DFT results

With r²SCAN+rVV10, we obtain for orthorhombic EuCuScTe3 (Cmcm) an average net Bader charge per Eu atom of 1.41 e, an average net Bader charge per Cu atom of 0.14 e, an average net Bader charge per Sc atom of 1.68 e and an average net Bader charge per Te atom of -1.08 e. With r²SCAN shifted to the HSE06 gap, we obtain for hexagonal AuGaO2 (P63/mmc) a refractive index n (λ → ∞) of 2.60, an optical dielectric constant of 6.77, a n at 589 nm of 2.85, a birefringence Δn at long wavelengths of 0.426, a birefringence at 589 nm of 0.664 and a photon energy hν at the 1 per micron onset of direct absorption of 2.79 eV. Calculations on orthorhombic AgCuSbS4 (Imma) with DFT (r2SCAN) yield a C11 of 111 GPa, a C12 of 36.4 GPa, a C13 of 52.0 GPa, a C22 of 136 GPa, a C23 of 56.5 GPa and a C33 of 72.6 GPa. With DFT (r2SCAN), we obtain for Y6Pt5Au (Cmmm) a N(EF) with SOC of 0.55 per eV per atom.